Simulation summary

amorphous BN with sp² bonding, reaction B-N + HCl → B-Cl + H-N of one molecule with one B-N bond, B–N bond length 1.45 Å (one bond, chosen for a low-energy TS), attacked B 3-fold coordinated by N, leaving N 3-fold coordinated by B, bond angles 112° and 115° relative to the reacting bond, structure without the molecule, before it comes
functional: r²SCAN+rVV10
remark: the glass is a bond-switching model
net charge on the attacked B by Bader partitioning: 2.26 e
Bader charge of the leaving nitrogen: -2.27 e

amorphous SiBCN with 8% H (modelled as Si28B24N54C8H10), reaction B-C + CH3OH → B-OCH3 + H-C of one molecule with one B-C bond, at one 1.65 Å bond picked for a low transition state, with the attacked B bonded to 2 N and 1 C, and the leaving C to 3 B and 1 Si at angles of 103°, 113° and 117° to the bond, at the transition state
functional: r²SCAN+rVV10
remark: the glass is a bond-switching model
net charge on the attacked B by Bader partitioning: 2.25 e
Bader charge of the leaving carbon: -2.54 e
Bader charge of the molecule-derived O: -1.35 e
Bader charge on the transferred H atom: 0.56 e